- YScCu2O4 (P-3m1), Ag substituting for Cu, 1 in 8: r2SCAN calculated maximum bandgap in the neighbourhood of the Fermi energy 2.639 eV, calculated E_LUMO − E_HOMO 2.639 eV
- ZrSe2Cl2, fluorine-on-chlorine substitution (F_Cl) in a sheet, 25% F: WC CBM depth below vacuum 4.3 eV
- Ru5PdGa6 (C2/m), Zn substituting for Ga (next to 6 Ga, 1 Pd and 7 Ru), 1 in 12: optPBE-vdW (remark: doubtful: it includes the strain energy of another functional's geometry) ΔE_sub 0.6 eV
- (010) orthorhombic Ca2In surface (Pnma), 8.0 Å film: PBEsol calculated VBM–CBM gap 0.0 eV
- (11-20) rhombohedral Mg2Zn3SSe4 surface (R3m), 4.0 Å film: r2SCAN VBM depth below vacuum 6.1 eV
- Ge11Si5 (Cm): AM05 calculated maximum bandgap in the neighbourhood of the Fermi energy 0.513 eV, calculated E_LUMO − E_HOMO 0.513 eV
- alpha-WP2, aluminum-on-tungsten substitution (Al_W), 1 in 12: r2SCAN density of states within about 0.4 eV of the Fermi energy 0.290 states/eV per atom
- La2CoAg (P21/m), (010) surface, 8.9 Å film: MS-B86bl density of states within about 0.2 eV of the Fermi energy 0.828 states/eV per atom
- cubic VWMoMn (F-43m), antimony-on-vanadium substitution (Sb_V), 1 in 8: rSCAN (remark: doubtful: it includes the strain energy of another functional's geometry) ΔE_sub -0.1 eV
- pyrochlore Ca2Nb2O7, molybdenum-on-niobium substitution (Mo_Nb), 1 in 8: PBEsol ΔE_sub 3.2 eV
- tetragonal Ni2MnFe (P4/mmm): HSE06 density of states within about 0.4 eV of the Fermi energy 0.449 states/eV per atom, spin polarization ratio near the Fermi energy -55.25 %, largest local magnetic moment (spin contribution) 3.726 μ_B
- (001) orthorhombic Hf3TiIn surface (Cmcm), 6.5 Å film: HISS (remark: doubtful: it includes the strain energy of another functional's geometry) γ_surf 1.9 J/m²
- Mn3Ge (P63/mmc), Ag substituting for Ge, 25% Ag: PBEsol density of states within about 0.4 eV of the Fermi energy 1.277 states/eV per atom, spin polarization ratio near the Fermi energy 41.75 %, net magnetic moment of the simulation cell (spin only) 13.39 μ_B, largest local magnetic moment (spin contribution) 1.456 μ_B
- triclinic Zr4Co3RuSi4 (P-1): BEEF-vdW (remark: doubtful: it includes the strain energy of another functional's geometry) excess enthalpy over a mechanical mixture of Cmcm ZrCoSi and Cmcm ZrRuSi 0.014 meV atom⁻¹
- tetragonal Mg7Sn (I4/mmm), aluminum-on-tin substitution (Al_Sn), 1 in 9: PBEsol density of states within about 0.4 eV of the Fermi energy 0.396 states/eV per atom
- (010) orthorhombic Pd6NiAl2 surface (Fmmm), 10.3 Å film: r2SCAN density of states within about 0.2 eV of the Fermi energy 0.660 states/eV per atom
- tetragonal Zn2GeTe4 (I-42m): HSE06 calculated VBM–CBM gap 1.3 eV
- (110) tetragonal Ru4FeGa5 surface (P4/mmm), 8.4 Å film: PBEsol density of states within about 0.2 eV of the Fermi energy 0.906 states/eV per atom, spin polarization ratio near the Fermi energy -3.20 %, largest local magnetic moment (spin contribution) 2.397 μ_B
- (010) orthorhombic CdZnTe2 surface (Pmc21), 7.7 Å film: bond-order (force field) γ_surf 0.5 J/m²
- (110) tetragonal Hf4ZrC5 surface (I4/mmm), 4.6 Å film: HSE12s density of states within about 0.2 eV of the Fermi energy 0.051 states/eV per atom
- La2Pd4Ge3Si (P-4m2), neutral Ge vacancy (5-fold site), 30-atom cell, from the pure elements: optB88-vdW (remark: doubtful: it includes the strain energy of another functional's geometry) E_form 2.3 eV
- (11-20) trigonal BaCaZn2Ge2 surface (P-3m1), 8.7 Å film: SOGGA (remark: doubtful: it includes the strain energy of another functional's geometry) γ_surf 0.9 J/m²
- (110) tetragonal YbPb surface (P4/mmm), 12.5 Å film: LDA (remark: doubtful: it includes the strain energy of another functional's geometry) γ_surf 0.8 J/m²
- hexagonal Hf4GePN2 (P-6m2): PET-MAD-S 1.6 (machine-learned potential) (remark: without LO-TO splitting) highest Γ-point phonon frequency 494 cm⁻¹
- tetragonal Sc2HfPt9 (P4/mmm), neutral scandium-site vacancy (V_Sc), 24-atom cell, from the pure elements: SCAN (remark: doubtful: it includes the strain energy of another functional's geometry) E_form 6.1 eV
- tetragonal MgCu2SiTe4 (I-42m), gallium-on-silicon substitution (Ga_Si), 1 in 4: r2SCAN calculated maximum bandgap in the neighbourhood of the Fermi energy 0.901 eV, calculated E_LUMO − E_HOMO 0.000 eV
- monoclinic CaV3O8 (C2/m): r²SCAN+rVV10 volume per atom 13 Å³ per atom
- Mg2Pd3Sb (P-3m1): PET-OMat-S (machine-learned potential) C44 25.31 GPa, Poisson's ratio ν_H in the Hill approximation 0.369, polycrystalline P-wave velocity 4.193 km/s, S-wave velocity of the polycrystalline material 1.911 km/s, Debye temperature Θ_D from the average sound velocity 249.1 K
- hexagonal BaCuBi (P-6m2): r²SCAN+SOC density of states within about 0.4 eV of the Fermi energy 0.292 states/eV per atom
- (100) monoclinic Nb2Se surface (C2/m), 20.8 Å film: HSE06 (remark: doubtful: it includes the strain energy of another functional's geometry) γ_surf 1.0 J/m²
- trigonal Hf6PdAs2 (P31m), neutral hafnium self-interstitial (Hf_i), 27-atom cell, from the pure elements: LDA (remark: doubtful: it includes the strain energy of another functional's geometry) E_form 2.6 eV
- TaFe2Ni9 (P4/mmm), neutral Ni vacancy (site 2 of 4), 48-atom cell, from the pure elements: PBEsol E_form 1.9 eV